Calculated properties

* AlCl3 adsorbed on Al-terminated RuAl(100) precovered with 1.9 chd per nm², 1.61 nm² cell, chd: 1,3-cyclohexadiene: RPBE//rev-vdW-DF2 (remark: the same calculation in rev-vdW-DF2 missed its lab check on clean surfaces; the clean surface's cell may differ in width) ΔΔE_ads vs. clean surface (positive = weaker binding) 0.27 eV
* reaction MoH2Cp2* + H* → MoH2(Cp)* + CpH* on Mo(111): harmonic transition-state theory on r2SCAN+rVV10//rev-vdW-DF2 (remark: the same calculation in rev-vdW-DF2 missed its lab check on barriers; the saddle is only one stage's, and another may be higher; the barrier may be far too high, as the path may not begin at the reactant's lowest pose; DFT didn't follow the whole path) log₁₀(k_−1/s⁻¹), reverse step, per site with θ = 1 for each reacting adsorbate, T = 300 °C -1.0
* HfC [Fm-3m], dissolved In, rich limits set by the pure elements or spontaneous vacancies, ignoring other compounds: PBEsol on r2SCAN geometries (remark: the same calculation in r2SCAN missed its lab check) Q (V_C mechanism, equilibrium, Hf-rich, from the most stable site) 3.46 eV, Q (V_C mechanism, equilibrium, C-rich, from the most stable site) 6.68 eV
* cubic In2O3, Zn incorporated on the In sublattice, In(C2) site, +3 charge state, 2 unpaired electrons: HSE06 radial distance R of the 2 nearest O atoms from Zn 1.94 Å, interatomic distance r(Zn–O) to the 3rd through 4th closest O atoms 2.00 Å, 5th to 6th shortest Zn–O interatomic distance 2.37 Å
* net reaction RhH(PF3)4 + 9/2 O3 → Rh + 4 POF3 + 9/2 O2 + 1/2 H2O (solid Rh, all other species gaseous): ωB97M-V with measured sublimation enthalpies (remark: this method missed its lab check) ΔH_298K for the reaction -19.83 eV
* Ni(iPr-dad)2/H2O2 thermal ALD of Ni on Ni(111), doses: 10 Pa for 2 s then 100 Pa for 10 s, with 5 s purges, iPr-dad: 1,4-diisopropyl-1,4-diazabutadiene: a mean-field microkinetic model on r2SCAN+rVV10//rev-vdW-DF2 (worse than guessing on published processes) (remark: this model missed its lab check; the model has no sink for the precursor's carbon, so any that stays limits growth) lower limit of the ALD temperature window (scanned from 50 to 400 °C) 300 °C
* solid V(NMe2)4, molecular crystal, SG P-1, 4 f.u./primitive cell: r2SCAN-D4//rev-vdW-DF2 (remark: the same calculation in rev-vdW-DF2 missed its lab check on differences between like compounds; melting and decomposition are ignored; this method overstates metal-organics' vapor pressures, on average over tenfold) common logarithm of the equilibrium vapor pressure in Pa at -25 °C 0.0, common logarithm of the equilibrium vapor pressure in Pa at 75 °C 4.7
* six-coordinate site of α-AlF3(01-12), reaction Al(hfac)* + 2 F* → Al vacancy + AlF2(hfac)(g) at a top Al atom (originally bonded to 6 F), surface unit cell of 1.92 nm²: rev-vdW-DF2//r2SCAN+rVV10 (remark: not checked against measurements) energy cost of releasing the etch product from the surface into the gas phase 4.87 eV
* a-In–Ga–Zn–O with cation ratio In:Ga:Zn = 3:1:2, O atom (bonded to 2 In and 1 Ga; to 2 In, 1 Ga and 1 Zn without the defect; 2.37 Å from the defect) at an O vacancy (charge +2; the missing O was bonded to 2 In and 1 Zn; nearest metals Zn at 2.2 Å, In at 2.3 Å, In at 2.4 Å, Zn at 2.7 Å and In at 3.0 Å): HSE06 on r2SCAN geometries (remark: such values missed their lab check; a learned potential made the glass; includes a lasting rearrangement of the glass) electric quadrupole coupling constant C_Q of the O-17 nucleus 6.79 MHz
* a-In–Ga–Zn–O with cation ratio In:Ga:Zn = 3:1:1, In atom (bonded to 6 O at 2.11 to 2.47 Å), undefected host, quenched structure no. 6: r²SCAN (remark: such values missed their lab check, which had only other elements; a learned potential made the glass; the sign means little, as η is near 1) ¹¹⁵In C_Q 172 MHz, EFG tensor asymmetry 0.91
* hydroxylated α-Al2O3(0001) (15.3 bridging OH/nm²), band of the antisymmetric deformation of CH3 bonded to Al (4 modes per cell) at the reacting site after the step O-SiMe3* + AlMe3 → O-AlMe2* + SiMe4 (earlier: SiMe3(NMe2) binds at O-H and loses NMe2 as HNMe2), 1.4 nm² supercell: r2SCAN+rVV10 (remark: such values missed their lab check in r2SCAN+rVV10; the product may have lower forms) ν̃_harm of the band's lowest-wavenumber component 1455 cm-1, highest harmonic frequency in the band 1471 cm-1
* TiO2 in the rutile structure with 4 Sb in place of Ti and 1 vacant Ti site for every 16 formula units, most favorable arrangement found, cell and ions relaxed, space group C2/m, axes referred to ideal rutile, a ≤ b: PBEsol on r2SCAN+rVV10 geometries (remark: not checked against measurements; the rutile cell can't hold a distortion that may lower it) average Born effective charge of O along the a axis -2.54 e, mean oxygen dynamical effective charge along the b axis -2.57 e, mean Born effective charge Z*_cc of O -3.05 e
* Ta(HF)(NH)* decomposition to Ta(NH)* and HF* over the N-terminated (10-11) facet of epsilon-TaN: rev-vdW-DF2 (remark: freeing the products takes more than this barrier; a reactant or product has no intact minimum; further bonds break past the saddle) r(Ta···F) of the scissile bond in the transition structure 4.63 Å, modulus of the imaginary harmonic frequency of the transition structure on a rigid slab 25 cm-1, net atomic Bader charges summed over the adsorbate in the transition state -0.32 e, zero-point energy correction to the forward activation energy 0.01 eV
* amorphous SiO2 slab bearing 4.1 OH per square nanometer of surface, band of the symmetric Si-C stretch of CH3 bonded to Si (mixed with the motion of the slab's own bonds; symmetric Si-O stretch of O bonded to two Si; one mode per cell) at the reacting site after the step O-H* + SiMe3(NMe2) → O-SiMe2(NMe2)* + CH4, 1.5 nm² supercell: rev-vdW-DF2 (remark: such values missed their lab check in r2SCAN+rVV10; one small patch, and a learned potential made the glass; the product may have lower forms; less sure, as it couples to atoms that were held) vibrational frequency in the harmonic approximation 705 cm-1
* hydroxylated β-Ga2O3(010) with a terminal-OH coverage of 5.8 per nm² and a bridging-OH coverage of 5.8 per nm², reaction O-H* + O-Ga(OH)2* → (O)2Ga(OH)* + H2O (condensation; following O-H* + GaMe3 → O-GaMe2* + CH4 and then O-GaMe2* + H2O → O-GaMe(OH)* + CH4 and then O-GaMe(OH)* + H2O → O-Ga(OH)2* + CH4; the grafted Ga is bonded to one O and one OH of the surface), surface cell area 1.37 nm²: ωB97M-V//r2SCAN+rVV10 (remark: not checked against measurements; a higher saddle may lie on the way; may be largely strain; the path ends above the lowest product, and the step's own rise may be far lower) maximum uphill energy along the full pathway through desorption, from any state to any later one 1.75 eV
* a-In-Zn-O (cation ratio In:Zn = 1:2), O atom (of a hydroxyl; neighbours Zn at 2.11 Å (which has 5 O), Zn at 2.13 Å (4 O), In at 2.32 Å (5 O); H at 0.989 Å; 0.99 Å from the defect) at interstitial H (charge +1; as a hydroxyl; nearest metals Zn at 2.4 Å, Zn at 2.5 Å, Zn at 2.6 Å, In at 2.7 Å and Zn at 3.0 Å): HSE06 ΔSCF on r2SCAN geometries (remark: a learned potential made the glass; without the cell's charged background, about 0.2 eV higher per unit of positive charge) O 1s core-level binding energy shift relative to the O average in the defect-free film 1.42 eV
* HfZrO4 (hafnium zirconium oxide) [Pc], Ti incorporated on the Hf sublattice, spin magnetic moments of 0 and 1 μB in charge states 0 and -1, respectively: HSE06 configuration coordinate displacement ΔQ for the 0/-1 transition 1.95 amu^½ Å, largest shift in atomic position between the relaxed 0 and -1 charge states 0.17 Å
* amorphous Ga-Zn oxide (Ga:Zn = 5:1), nearest metal to an H on metal at an O vacancy holding one H (charge -1; with two electrons trapped on metals): LAK on r2SCAN geometries (remark: such values missed their lab check; a learned potential made the glass) mean absolute ⁶⁷Zn quadrupolar coupling constant C_Q over 4 sites where that atom is Zn 22.4 MHz, smallest absolute ⁶⁷Zn NQCC (C_Q) of 4 sites with Zn in that position 13.7 MHz, maximum magnitude of the ⁶⁷Zn quadrupolar coupling constant C_Q over 4 sites where that atom is Zn 29.4 MHz, standard deviation (1σ) of the magnitude of the ⁶⁷Zn quadrupolar coupling constant C_Q over 4 Zn sites 7.1 MHz
* ZnO(10-10) (wurtzite), bare then modified, O ⟶ 2 F at 0.7 nm⁻², recoil ejection of ZnF from the surface, 8.314 eV outward normal kick, whole ZnF moiety with shared ligands, anchored by 2 Zn-O, 1 Zn-F and 1 F-Zn bonds, Zn 1.36 Å below the highest atom, 1.34 nm² cell, 0 K, 1 trajectory: r2SCAN molecular dynamics largest substrate-atom displacement u_max at the instant the emitted ZnF gets clear 0.82 Å
* a-In-Zn-O (cation ratio In:Zn = 2:1), In atom (bonded to 6 O; 2.43 Å from the defect) at interstitial H (charge -1; as a hydroxyl; nearest metals In at 2.4 Å, In at 2.6 Å, Zn at 2.7 Å, Zn at 2.7 Å and In at 2.8 Å): LAK on r2SCAN geometries (remark: such values missed their lab check, which had only other elements; a learned potential made the glass; it may ionize in a larger cell; metals trap two of the electrons, and in HSE06 such forms are almost never as stable as charge +1) ¹¹⁵In C_Q 109 MHz
* the reaction Al(C2H5)3I* → Al(C2H5)3* + I* on Al/Cu-terminated η2-CuAl(001) (axes b < c < a): r2SCAN+rVV10//rev-vdW-DF2 (remark: this method puts whole depositions too far uphill) ΔE of reaction with adsorbates at infinite separation -0.38 eV
* clean (0001) surface of ruthenium, band of the skeletal bend at N bonded to two C, Ru and Ta (mixed with the Ta-N stretch of N bonded to two C, Ru and Ta; rock of CH3 bonded to N; the higher in wavenumber of 2 such; 2 modes per cell) at the reacting site after the step Ta(NMe2)5 → Ta(NMe2)4* + NMe2*, 1.0 nm² supercell: r2SCAN+rVV10 (remark: the product may have lower forms) contribution of the assigned motion to the band 39 %
* TiO2(001) (anatase, hydroxylated, terminal OH at 4.7 nm⁻²), Cl atom (bonded to Ti, and to Ti of the surface; accepting an H bond from O; one of 2 alike) of intact adsorbed TiCl4, coverage = 0.78/nm2: HSE06 ΔSCF on r2SCAN+rVV10 geometries (remark: its lab check passed, but had no case like this; the real surface's full reconstruction is left out; a bond of the surface opens) binding energy E_b of the chlorine 2p3/2 level with respect to the vacuum level of the surface without adsorbates (calibrated to one measured line) 204.76 eV
* gas-phase protonolysis TS for MoO(CH3O)Cl3 + CH3OH → MoO(CH3O)2Cl2 + HCl, via the spin-singlet route: ωB97X-D3(BJ) H···Cl separation in the nascent bond 1.49 Å, Mayer bond order of the incipient H···Cl bond 0.60
* AlN (aluminum nitride), defect pair of Ca incorporated on the Al sublattice and a missing N atom, charge -1, spin 1/2, about C1 symmetry, nucleus: Al with 3 N at 1.88 to 1.94 Å, 3.17 Å from the atom with the most spin: r2SCAN on HSE06 geometries spin density integrated over the atom's Voronoi cell 0.120 electrons
* loss of adsorbed cyclo[CH2CHCHCHCHCH] from adsorbed Ir(cyclo[CH2CHCHCHCHCH])(MeCp), leaving adsorbed Ir(MeCp), on Ir(100): harmonic transition-state theory on r2SCAN+rVV10//rev-vdW-DF2 (remark: the same calculation in rev-vdW-DF2 missed its lab check on barriers; the barrier may be too low, as DFT didn't follow the whole path) log₁₀(k_−1/s⁻¹), reverse step, per site with θ = 1 for each reacting adsorbate, T = 300 °C 0.2
* reaction in water from reactants Si(NH2)3(OSiF3) and H3PO4 to products Si(OH)(NH2)3 and SiF3(OP(O)(OH)2), pure water as a continuum only, non-dissociated solutes at 1 mol/L: PBE0-D3(BJ)/SMD//B3LYP-D4 (remark: checked against only a few measurements) ΔG_rxn at 25 °C 34.6 kJ mol⁻¹
* reactant complex of the gas-phase ligand exchange RhCl3 + Al(N(CH3)2)3 → Rh(N(CH3)2)Cl2 + Al(N(CH3)2)2Cl, multiplicity: singlet: ωB97X-D3(BJ) r(Al–Cl) for the bond made in the reaction 4.02 Å, Mayer bond order for the aluminum–chlorine bond established in the course of the reaction 0.00
* amorphous HfSiO4 with one added Mn atom, +2 charge state, average over supercells: r²SCAN (remark: a learned potential made the glass) atoms-in-molecules charge of Mn in the pre-migration state 1.55 e, total magnetization at the starting point of the migration path 5 Bohr magnetons, Mn nearest-neighbor distance before migration 2.07 Å, host strain energy at the start of the migration path 2.11 eV
* F interstitial near the amorphous Al2O3/amorphous InGaZn4O7 interface, 3.7 Å from interface 1 in a-Al2O3, bonded to 1 Al for q = +1 and to 2 Al for q = -1: HISS (remark: one site in one model; a metastable level in HSE06; includes a wider rearrangement of the stack; involves a charge at which the stack's own anions bond to each other; the defect moves or rebonds away from this site; its depth differs with its charge; the same calculation in HSE06 missed its lab check) +1/0 CTL referenced to the VBM of amorphous InGaZn4O7 1.85 eV
* a-In-Ga-O (cation ratio In:Ga = 1:1), Ga atom (bonded to 4 O; 3.26 Å from the defect) at an O vacancy (charge 0; the missing O was bonded to 1 In and 2 Ga; nearest metals Ga at 1.5 Å, In at 1.6 Å, Ga at 2.6 Å, Ga at 3.3 Å and In at 3.4 Å): LAK on r2SCAN geometries (remark: such values missed their lab check; a learned potential made the glass) gallium-71 quadrupolar coupling C_Q 16.2 MHz
* CoSi [P213], antisite disorder, long-range order parameter 0.75, where 1 is ordered and 0 random, begun with parallel moments: PBEsol approximate percentage of the projected density of states at E_F on Co atoms 94 %, approximate percentage of the projected density of states at E_F on Si atoms 6 %